Simulation summary

When tetragonal CO2 (P42/mnm, tetragonal) (started as P41212) is calculated with rVV10, the energy per atom referenced to the Pa-3 structure is 7.15 meV/atom.
When fluorite-type O2Si is calculated with rSCAN (remark: doubtful: it includes the strain energy of another functional's geometry), the energy per atom referenced to the Pa-3 structure is 781.9 meV/atom.
When ZnO2 (Fm-3m) is calculated with PET-OMAD-S (machine-learned potential), the energy per atom referenced to the Pa-3 structure is 584.2 meV/atom.
When hexagonal MgSe2 (P63/mmc, hexagonal) is calculated with LDA (VWN) (remark: doubtful: it includes the strain energy of another functional's geometry), the energy per atom referenced to the Pa-3 structure is 529.9 meV/atom.
We ran BLYP on cubic MoO2 (Fm-3m, cubic) (remark: doubtful: it includes the strain energy of another functional's geometry) and found that its energy per atom referenced to the Pa-3 structure is 27.55 meV/atom.
We ran HSE06 on bcc Ga (Im-3m, cubic) (remark: doubtful: it includes the strain energy of another functional's geometry) and found that its energy per atom referenced to the Pa-3 structure is -16.54 meV/atom.